At the r2SCAN+rVV10 level, RuCp2 adsorbed on bare anatase TiO2(001) (intact molecule, surface coverage 0.78 nm^-2) (remark: the real surface's reconstruction is left out; the surface is metastable, as it has a lower form; a bond of the surface opens) shows a surface deformation energy of 0.54 eV, an adsorbate distortion energy of 0.07 eV, an interaction energy between the deformed adsorbate and the deformed surface of -1.41 eV and a dispersion component of the adsorption energy from the nonlocal correlation functional of -0.38 eV.
At the r2SCAN+rVV10 level, Zr(NMe2)4 adsorbed on bare GaN(10-10) (coverage 0.55 per nm², intact) (remark: partly dissociated, with a bond stretched by over 18%) shows a surface deformation energy of 1.77 eV, an adsorbate distortion energy of 4.75 eV, an interaction energy between the deformed adsorbate and the deformed surface of -11.46 eV and a dispersion component of the adsorption energy from the nonlocal correlation functional of -1.18 eV.
At the r2SCAN+rVV10 level, CHF3 adsorbed on aminated monoclinic HfO2(001), with 3.8 bridging NH2 and 3.8 bridging OH per nm² (coverage 0.95 per nm², intact) (remark: the surface is metastable, as it has a lower form) shows a surface deformation energy of 0.03 eV, an adsorbate distortion energy of 0.02 eV, an interaction energy between the deformed adsorbate and the deformed surface of -0.50 eV, a dispersion component of the adsorption energy from the nonlocal correlation functional of -0.20 eV, a change in zero-point energy upon adsorption of 0.02 eV and a maximum harmonic frequency of the adsorbate of 3101 cm^-1.